amorphous InGaZnO4 quenched at 270 K/ps, Ga atom (bonded to 5 O at 1.88 to 1.99 Å), defect-free, melt-quenched sample 4
functional: HSE06 on r²SCAN geometries
remark: such values missed their lab check; a learned potential made the glass
quadrupole interaction constant C_Q of the ⁷¹Ga nucleus: 9.5 MHz

α-cristobalite SiO2(101) with 4.9 single silanols per nm², loss peak (mostly the O-H stretch of hydrogen-bonded OH bonded to Si; the lower in wavenumber of 2 such) in the infrared difference spectrum (after less before, reacting groups only, field normal to the surface, 20 cm-1 line width) of the step Hf-O-H* + SiCl4 → Hf-O-SiCl3* + HCl (earlier: HfCl4 binds at O-H and loses Cl as HCl, then H2O replaces the grafted group's Cl with OH, releasing HCl (three times)), 1.6 nm² cell
functional: r²SCAN+rVV10
remark: not checked against measurements; the product may have lower forms
IR band strength lost per cell, taken as that of one line with the same peak amplitude: 67 km/mol